Calculated properties

Crystal; Case; Functional; Remark; Result
model 2 of an amorphous SiO2 film on amorphous InGaZnO4; "O vacancy with 2 N in place of 2 O beside it (charge +5; spin moment 1 μB; 4.0 Å into the amorphous InGaZnO4 from the interface; nearest its centre are N at 1.0 Å, N at 1.0 Å and O at 2.6 Å) in a stack"; PBEsol on HSE06 geometries; "atoms' shifts narrowly missed their lab check; one small model of the interface; includes a wider rearrangement of the stack; an unsure alignment; atoms move off their sites; the defect has rebonded away from its first site"; "defect-induced O 1s core-level binding-energy shift without final-state effects, for an individual atom 2.6 Å from the defect centre 1.62 eV; defect-induced initial-state O 1s binding-energy shift for one atom 2.8 Å from the defect center (3rd highest value among 3 site types at that distance) 0.41 eV; defect-induced initial-state O 1s binding-energy shift for one atom 2.8 Å from the defect center (2nd highest value among 3 site types at that distance) 0.47 eV; defect-induced initial-state O 1s binding-energy shift for one atom 2.8 Å from the defect center (highest value among 3 site types at that distance) 0.63 eV; defect-induced Ga 2p core-level binding-energy shift without final-state effects, for an individual atom 3.0 Å from the defect centre 1.06 eV; defect-induced In 3d core-level binding-energy shift without final-state effects, for an individual atom 3.2 Å from the defect centre 1.15 eV"
a-Al2O3/a-InGaZnO4 stack; "O vacancy with added S (charge +2; 5.6 Å into the amorphous Al2O3 from the interface; nearest its centre are S at 0.0 Å, O at 1.6 Å and Al at 2.3 Å) in a stack"; PBEsol on HSE06 geometries; "atoms' shifts narrowly missed their lab check; one small model of the interface; includes a wider rearrangement of the stack"; "defect-induced O 1s core-level binding-energy shift without final-state effects, for an individual atom 1.6 Å from the defect centre 2.39 eV; defect-induced Al 2p core-level binding-energy shift without final-state effects, for an individual atom 2.3 Å from the defect centre 0.91 eV; defect-induced Al 2p core-level binding-energy shift without final-state effects, for an individual atom 2.5 Å from the defect centre 0.41 eV; defect-induced O 1s core-level binding-energy shift without final-state effects, for an individual atom 2.7 Å from the defect centre 1.05 eV; defect-induced Al 2p core-level binding-energy shift without final-state effects, for an individual atom 3.0 Å from the defect centre 0.57 eV; defect-induced O 1s core-level binding-energy shift without final-state effects, for an individual atom 3.0 Å from the defect centre 0.43 eV"
a-HfO2/a-InGaZnO4 stack; "Hf on Ga's site with added H (charge +2; 2.3 Å into the amorphous InGaZnO4 from the interface; nearest its centre are O at 1.1 Å, H at 1.4 Å and Hf at 1.4 Å) in a stack"; PBEsol on HSE06 geometries; "atoms' shifts narrowly missed their lab check; one small model of the interface; includes a wider rearrangement of the stack"; "defect-induced O 1s core-level binding-energy shift without final-state effects, for an individual atom 3.6 Å from the defect centre 0.45 eV; defect-induced O 1s core-level binding-energy shift without final-state effects, for an individual atom 3.7 Å from the defect centre 0.35 eV; defect-induced O 1s core-level binding-energy shift without final-state effects, for an individual atom 3.8 Å from the defect centre 0.27 eV; defect-induced Hf 4f core-level binding-energy shift without final-state effects, for an individual atom 3.8 Å from the defect centre 0.16 eV; defect-induced Ga 2p core-level binding-energy shift without final-state effects, for an individual atom 4.4 Å from the defect centre 0.43 eV"
monoclinic HfO2(001) slab supported on non-crystalline SiO2; "O vacancy with added 2 H (charge +4; 0.5 Å into the amorphous SiO2 from the interface; nearest its centre are H at 0.9 Å, O at 1.5 Å and O at 2.1 Å) in a stack"; PBEsol on HSE06 geometries; "atoms' shifts narrowly missed their lab check; one small model of the interface; atoms move off their sites; the passivant doesn't stay bonded at the defect"; "defect-induced O 1s core-level binding-energy shift without final-state effects, for an individual atom 5.2 Å from the defect centre 0.95 eV; defect-induced O 1s core-level binding-energy shift without final-state effects, for an individual atom 5.5 Å from the defect centre 2.53 eV; defect-induced Hf 4f core-level binding-energy shift without final-state effects, for an individual atom 5.8 Å from the defect centre 1.02 eV; defect-induced O 1s core-level binding-energy shift without final-state effects, for an individual atom 5.8 Å from the defect centre 1.01 eV; defect-induced Hf 4f BE shift without final-state effects (one atom 6.1 Å from the defect center, lower signed value of the 2 site types there) 0.94 eV; defect-induced ΔEB(Hf 4f) (initial state, one atom 6.1 Å from the defect center, higher of 2 distinct values there) 1.55 eV"